Simulation summary

With r²SCAN, from the optical spectrum, we obtain for PdCu2Al6 (P-62m) a plasma energy of the free electrons of 6.72 eV. With DFT-HSE06, we obtain for Sr2Cd2As3 (C2/m) a computed band gap of 0.78 eV. Calculations on RbCu3Cl4 (I222) with r²SCAN+rVV10 yield a change of the mean refractive index with pressure of 48.89 10⁻³ per GPa, a largest stress-optic coefficient of 77.3 per TPa, a largest acousto-optic figure of merit for longitudinal sound of 76.73 10⁻¹⁵ s³/kg and a largest Brillouin figure n⁷p²/ρv of 977.6 10⁻⁹ m² s/kg. With r²SCAN, averaged at 300 K, we obtain for Li10Hf2MoN8 (P2_1/m) a mean hole mass of 0.69 mₑ.